Relaxed structures from a DFT study of CH3CH2I adsorbed on Ru(0001) precovered with 2.5 acac per nm²

They can include metastable forms and reference structures, such as a clean host or a free molecule. Learned potentials proposed many of the starting structures, and made any amorphous part.

A slab (C22H33IO8Ru100), relaxed in rev-vdW-DF2 with the first 50 atoms held:
164
Lattice="13.5531 0 0 -6.7765 11.7373 0 0 0 25" pbc="T T F"
Ru 0 1.565 6
Ru 2.711 1.565 6
Ru 5.421 1.565 6
Ru 8.132 1.565 6
Ru 10.842 1.565 6
Ru -1.355 3.912 6
Ru 1.355 3.912 6
Ru 4.066 3.912 6
Ru 6.777 3.912 6
Ru 9.487 3.912 6
Ru -2.711 6.26 6
Ru 0 6.26 6
Ru 2.711 6.26 6
Ru 5.421 6.26 6
Ru 8.132 6.26 6
Ru -4.066 8.607 6
Ru -1.355 8.607 6
Ru 1.355 8.607 6
Ru 4.066 8.607 6
Ru 6.776 8.607 6
Ru -5.421 10.955 6
Ru -2.711 10.955 6
Ru 0 10.955 6
Ru 2.711 10.955 6
Ru 5.421 10.955 6
Ru 1.355 0.782 8.138
Ru 4.066 0.782 8.138
Ru 6.777 0.782 8.138
Ru 9.487 0.782 8.138
Ru 12.198 0.782 8.138
Ru 0 3.13 8.138
Ru 2.711 3.13 8.138
Ru 5.421 3.13 8.138
Ru 8.132 3.13 8.138
Ru 10.843 3.13 8.138
Ru -1.355 5.477 8.138
Ru 1.355 5.477 8.138
Ru 4.066 5.477 8.138
Ru 6.777 5.477 8.138
Ru 9.487 5.477 8.138
Ru -2.711 7.825 8.138
Ru 0 7.825 8.138
Ru 2.711 7.825 8.138
Ru 5.421 7.825 8.138
Ru 8.132 7.825 8.138
Ru -4.066 10.172 8.138
Ru -1.355 10.172 8.138
Ru 1.355 10.172 8.138
Ru 4.066 10.172 8.138
Ru 6.777 10.172 8.138
Ru 2.712 10.952 10.242
Ru -0.012 1.555 10.282
Ru 2.702 1.58 10.27
Ru 5.412 1.57 10.26
Ru 8.113 1.569 10.259
Ru 10.838 1.582 10.265
Ru -1.375 3.914 10.268
Ru 1.347 3.921 10.264
Ru 4.048 3.91 10.271
Ru 6.769 3.926 10.282
Ru 9.468 3.919 10.27
Ru -2.72 6.269 10.263
Ru -0.012 6.271 10.264
Ru 2.706 6.274 10.28
Ru 5.407 6.26 10.283
Ru 8.135 6.263 10.275
Ru -4.065 8.601 10.275
Ru -1.371 8.623 10.268
Ru 1.342 8.604 10.271
Ru 4.062 8.607 10.258
Ru 6.776 8.609 10.263
Ru -5.427 10.967 10.284
Ru -2.727 10.953 10.281
Ru -0.016 10.965 10.259
Ru 5.419 10.959 10.261
Ru 1.354 0.839 12.35
Ru 9.459 0.816 12.329
Ru -0.069 3.12 12.321
Ru 10.815 3.144 12.321
Ru -1.359 5.48 12.348
Ru 4.017 5.455 12.349
Ru 1.337 5.568 12.296
Ru -0.02 7.81 12.316
Ru -1.354 10.23 12.349
Ru 1.31 10.178 12.328
Ru 4.005 0.775 12.366
Ru 6.727 0.806 12.413
Ru 12.127 0.768 12.353
Ru 8.085 3.092 12.352
Ru 2.617 3.188 12.434
Ru 5.397 3.187 12.365
Ru 9.484 5.434 12.402
Ru 6.787 5.535 12.356
Ru -2.663 7.847 12.41
Ru 5.37 7.81 12.368
Ru 8.092 7.848 12.412
Ru 2.676 7.872 12.365
Ru -4.11 10.134 12.355
Ru 4.017 10.205 12.385
Ru 6.763 10.225 12.373
O 3.476 8.928 14.043
O 4.833 11.314 14.05
O 2.096 1.879 14.082
O 7.622 1.899 14.101
O 3.495 4.296 14.078
O 7.567 6.543 14.089
O -4.592 8.96 14.092
O -0.571 11.188 14.107
C 8.755 1.124 14.359
C 3.324 1.266 14.36
C 4.515 2.09 14.383
C 4.637 3.534 14.358
C 8.788 5.932 14.377
C -3.568 6.759 14.387
C -3.452 8.21 14.378
C 4.686 8.312 14.363
C 5.878 9.142 14.414
C 0.663 10.587 14.355
C 5.979 10.589 14.37
C 1.831 11.427 14.447
I -0.746 4.157 14.712
H 5.37 1.596 14.848
H -2.734 6.281 14.903
H -0.021 8.597 14.867
H 6.73 8.656 14.894
H 2.701 10.925 14.874
H 10.068 2.724 14.956
H 1.574 5.566 14.987
H 0.313 0.52 15.2
H 8.124 4.045 15.222
H 5.95 5.064 15.152
H 3.824 6.511 15.21
H -2.147 9.724 15.23
H -4.122 11.102 15.156
C 9.724 1.751 15.333
C 0.614 9.395 15.286
H 1.623 8.991 15.431
C 3.245 0.235 15.456
H 10.597 1.101 15.472
C 5.494 4.115 15.451
C 8.702 4.93 15.502
C 4.518 7.316 15.485
C -2.628 8.781 15.506
C 6.755 11.249 15.482
H 6.287 3.405 15.712
H -2.521 11.643 15.723
H 9.706 4.611 15.807
C 0.945 5.214 15.817
H 5.486 6.884 15.762
H -1.85 8.068 15.806
H -5.932 10.64 15.761
H 2.044 3.4 16.203
H 2.777 0.694 16.346
H 9.227 1.912 16.309
H 4.868 4.286 16.347
H 0.423 6.054 16.296
H 0.194 9.698 16.263
H 8.218 5.414 16.371
H 4.112 7.852 16.364
H -3.289 8.956 16.375
H 6.091 11.331 16.364
C 1.628 4.255 16.754
H 2.464 4.771 17.258
H 0.947 3.884 17.535

A slab (C22H33IO8Ru100), relaxed in rev-vdW-DF2 with the first 50 atoms held:
164
Lattice="13.5531 0 0 -6.7765 11.7373 0 0 0 25" pbc="T T F"
Ru 0 1.565 6
Ru 2.711 1.565 6
Ru 5.421 1.565 6
Ru 8.132 1.565 6
Ru 10.842 1.565 6
Ru -1.355 3.912 6
Ru 1.355 3.912 6
Ru 4.066 3.912 6
Ru 6.777 3.912 6
Ru 9.487 3.912 6
Ru -2.711 6.26 6
Ru 0 6.26 6
Ru 2.711 6.26 6
Ru 5.421 6.26 6
Ru 8.132 6.26 6
Ru -4.066 8.607 6
Ru -1.355 8.607 6
Ru 1.355 8.607 6
Ru 4.066 8.607 6
Ru 6.776 8.607 6
Ru -5.421 10.955 6
Ru -2.711 10.955 6
Ru 0 10.955 6
Ru 2.711 10.955 6
Ru 5.421 10.955 6
Ru 1.355 0.782 8.138
Ru 4.066 0.782 8.138
Ru 6.777 0.782 8.138
Ru 9.487 0.782 8.138
Ru 12.198 0.782 8.138
Ru 0 3.13 8.138
Ru 2.711 3.13 8.138
Ru 5.421 3.13 8.138
Ru 8.132 3.13 8.138
Ru 10.843 3.13 8.138
Ru -1.355 5.477 8.138
Ru 1.355 5.477 8.138
Ru 4.066 5.477 8.138
Ru 6.777 5.477 8.138
Ru 9.487 5.477 8.138
Ru -2.711 7.825 8.138
Ru 0 7.825 8.138
Ru 2.711 7.825 8.138
Ru 5.421 7.825 8.138
Ru 8.132 7.825 8.138
Ru -4.066 10.172 8.138
Ru -1.355 10.172 8.138
Ru 1.355 10.172 8.138
Ru 4.066 10.172 8.138
Ru 6.777 10.172 8.138
Ru 8.13 1.548 10.274
Ru -0.006 1.554 10.281
Ru 2.696 1.554 10.268
Ru 5.425 1.563 10.263
Ru 10.84 1.562 10.275
Ru -1.356 3.924 10.276
Ru 1.357 3.913 10.266
Ru 4.059 3.927 10.269
Ru 6.769 3.918 10.28
Ru 9.485 3.908 10.268
Ru -0.001 6.247 10.276
Ru 5.428 6.244 10.288
Ru -2.713 6.256 10.284
Ru 2.716 6.258 10.252
Ru 8.123 6.265 10.283
Ru -4.07 8.603 10.28
Ru -1.36 8.607 10.27
Ru 1.361 8.608 10.276
Ru 4.052 8.601 10.287
Ru 6.776 8.606 10.278
Ru -5.423 10.948 10.294
Ru -2.708 10.955 10.282
Ru 0.011 10.953 10.279
Ru 2.714 10.953 10.28
Ru 5.427 10.953 10.274
Ru 4.075 0.808 12.297
Ru 6.763 0.781 12.342
Ru 9.494 0.789 12.344
Ru 12.197 0.811 12.31
Ru -0.016 3.104 12.299
Ru 2.726 3.117 12.298
Ru 5.396 3.141 12.331
Ru 8.143 3.123 12.332
Ru 10.884 3.111 12.313
Ru 6.753 5.45 12.329
Ru -2.686 7.817 12.323
Ru 2.707 7.809 12.312
Ru 5.397 7.794 12.327
Ru -0.034 7.851 12.3
Ru -1.345 10.149 12.303
Ru 4.083 10.15 12.336
Ru 1.354 0.798 12.366
Ru 9.489 5.439 12.357
Ru -1.34 5.49 12.394
Ru 1.313 5.486 12.431
Ru 4.045 5.488 12.402
Ru 8.135 7.797 12.447
Ru -4.021 10.172 12.351
Ru 6.772 10.163 12.359
Ru 1.359 10.14 12.472
O 4.103 2.346 13.996
O 9.376 0.549 14.385
O 6.509 0.585 14.428
O 1.627 0.907 14.394
C 0.467 5.224 14.414
O -0.838 5.559 14.411
C 1.465 6.364 14.399
H 5.074 7.797 14.431
O 6.899 9.864 14.392
O -3.763 10.012 14.447
H 4.551 10.33 14.373
C 2.418 10.97 14.431
O 3.727 5.573 14.544
C 7.147 8.562 14.491
C 8.466 8.011 14.645
I 8.762 4.215 14.696
H 0.946 7.29 14.703
C -3.859 8.752 14.729
C 1.096 10.382 14.67
H 10.908 2.545 14.907
H 0.172 3.14 14.898
C 3.605 10.21 14.976
C 0.005 11.248 15.044
C 2.745 6.163 15.079
H 8.51 7.014 15.086
C 6.008 7.739 15.05
H -1.746 8.468 15.088
H 3.399 9.145 15.124
H 1.826 3.729 15.237
H 6.259 6.678 15.177
H 1.12 9.429 15.206
C 4.123 2.285 15.316
C 0.764 4.004 15.253
H -2.726 7.007 15.394
C -2.711 8.102 15.467
C 2.002 0.938 15.598
H 6.201 2.594 15.638
H 5.222 4.076 15.63
C 10.576 3.239 15.696
H -2.288 4.088 15.792
H 3.892 10.678 15.939
C 5.245 3.027 15.969
H 5.716 8.183 16.022
H -1.891 10.946 15.993
C 3.176 1.599 16.061
H -5.949 11.019 16.234
H 0.456 4.201 16.302
C -0.823 10.951 16.264
C 2.867 6.573 16.522
H -2.796 8.387 16.534
C 1.081 0.287 16.6
H 0.136 0.857 16.638
H 2.437 7.572 16.688
H -0.547 9.999 16.734
H 9.426 1.761 16.77
H 3.913 6.554 16.853
H 6.104 0.03 16.991
C 10.159 2.557 16.97
H 3.329 1.602 17.141
H 5.179 2.99 17.065
H 2.283 5.87 17.143
H 11.041 2.085 17.44
H 1.514 0.243 17.608
H 9.736 3.262 17.703

A slab (C22H33IO8Ru100), relaxed in rev-vdW-DF2 with the first 50 atoms held:
164
Lattice="13.5531 0 0 -6.7765 11.7373 0 0 0 25" pbc="T T F"
Ru 0 1.565 6
Ru 2.711 1.565 6
Ru 5.421 1.565 6
Ru 8.132 1.565 6
Ru 10.842 1.565 6
Ru -1.355 3.912 6
Ru 1.355 3.912 6
Ru 4.066 3.912 6
Ru 6.777 3.912 6
Ru 9.487 3.912 6
Ru -2.711 6.26 6
Ru 0 6.26 6
Ru 2.711 6.26 6
Ru 5.421 6.26 6
Ru 8.132 6.26 6
Ru -4.066 8.607 6
Ru -1.355 8.607 6
Ru 1.355 8.607 6
Ru 4.066 8.607 6
Ru 6.776 8.607 6
Ru -5.421 10.955 6
Ru -2.711 10.955 6
Ru 0 10.955 6
Ru 2.711 10.955 6
Ru 5.421 10.955 6
Ru 1.355 0.782 8.138
Ru 4.066 0.782 8.138
Ru 6.777 0.782 8.138
Ru 9.487 0.782 8.138
Ru 12.198 0.782 8.138
Ru 0 3.13 8.138
Ru 2.711 3.13 8.138
Ru 5.421 3.13 8.138
Ru 8.132 3.13 8.138
Ru 10.843 3.13 8.138
Ru -1.355 5.477 8.138
Ru 1.355 5.477 8.138
Ru 4.066 5.477 8.138
Ru 6.777 5.477 8.138
Ru 9.487 5.477 8.138
Ru -2.711 7.825 8.138
Ru 0 7.825 8.138
Ru 2.711 7.825 8.138
Ru 5.421 7.825 8.138
Ru 8.132 7.825 8.138
Ru -4.066 10.172 8.138
Ru -1.355 10.172 8.138
Ru 1.355 10.172 8.138
Ru 4.066 10.172 8.138
Ru 6.777 10.172 8.138
Ru -0.007 10.966 10.243
Ru 8.12 1.549 10.261
Ru -0.001 1.564 10.3
Ru 2.713 1.551 10.271
Ru 5.43 1.567 10.299
Ru 10.856 1.562 10.269
Ru -1.358 3.905 10.282
Ru 1.354 3.908 10.268
Ru 4.068 3.908 10.282
Ru 6.777 3.914 10.292
Ru 9.494 3.92 10.261
Ru -2.721 6.26 10.259
Ru 0.002 6.257 10.265
Ru 2.722 6.264 10.287
Ru 5.425 6.254 10.283
Ru 8.129 6.26 10.274
Ru -4.064 8.603 10.277
Ru -1.356 8.613 10.259
Ru 1.363 8.611 10.262
Ru 4.062 8.601 10.283
Ru 6.779 8.601 10.29
Ru -5.42 10.943 10.293
Ru -2.711 10.948 10.288
Ru 2.714 10.948 10.273
Ru 5.428 10.957 10.281
Ru 4.077 0.76 12.342
Ru 9.495 0.789 12.299
Ru -0.01 3.142 12.341
Ru 2.684 3.119 12.346
Ru 8.175 3.146 12.324
Ru 10.806 3.126 12.332
Ru 1.35 5.49 12.293
Ru 6.832 5.465 12.314
Ru 9.474 5.478 12.308
Ru -2.681 7.787 12.309
Ru -0.026 7.792 12.29
Ru -1.334 10.155 12.317
Ru 4.06 10.195 12.296
Ru 6.757 10.168 12.339
Ru 6.796 0.74 12.368
Ru 1.346 0.774 12.356
Ru 12.167 0.785 12.38
Ru 5.456 3.142 12.397
Ru -1.376 5.496 12.355
Ru 4.064 5.47 12.364
Ru 2.66 7.843 12.377
Ru 5.407 7.798 12.387
Ru 8.165 7.778 12.422
Ru -4.037 10.133 12.361
Ru 1.364 10.134 12.403
O 9.487 2.342 14.008
H 6.195 2.856 14.072
H 4.61 7.765 14.091
H 1.155 0.186 14.198
C 0.35 9.773 14.307
O 3.928 0.949 14.395
C 4.113 3.888 14.412
O 3.997 5.207 14.438
O 2.277 8.268 14.388
C 1.866 9.553 14.39
O -4.056 9.854 14.447
O 6.621 9.946 14.398
O 6.794 0.406 14.487
O 11.983 0.766 14.459
C 2.839 1.676 14.483
C 2.884 3.113 14.506
C 6.713 8.633 14.459
C 7.985 7.958 14.619
H -0.15 8.832 14.601
I -0.761 4.461 14.725
C -4.283 8.586 14.664
C 5.429 3.318 14.843
H -2.213 7.926 14.761
C 1.585 0.978 14.911
H 2.023 3.636 14.921
C 5.486 7.875 14.86
C -0.251 10.963 14.897
H 7.939 6.952 15.041
H 1.617 5.834 15.093
H 3.724 10.412 15.051
H 0.784 1.669 15.189
H 8.553 4.363 15.236
H 5.68 6.863 15.23
C 9.667 2.55 15.301
H 6.01 4.126 15.304
C -3.161 7.813 15.324
C 2.658 10.428 15.331
H 2.311 11.469 15.321
H -3.384 6.742 15.423
H 5.304 2.44 15.491
H 4.923 8.467 15.601
H 1.836 0.291 15.738
C 11.641 1.001 15.652
H -2.186 10.692 15.735
C 0.764 5.797 15.784
H 0.238 6.759 15.771
C 8.714 3.517 15.928
C 10.622 1.906 16.064
H 7.741 3.022 16.077
C -1.148 10.823 16.092
H -2.997 8.253 16.325
H 6.206 11.197 16.309
H 2.573 10.024 16.36
H 5.66 0.008 16.688
C 12.393 0.273 16.748
H -0.869 9.956 16.709
H 9.077 3.881 16.899
H 10.578 2.104 17.137
H 1.562 4.281 17.121
C 1.088 5.273 17.159
H -0.484 0.969 17.275
H 4.916 11.61 17.497
H 1.804 5.958 17.646
H 0.196 5.208 17.801
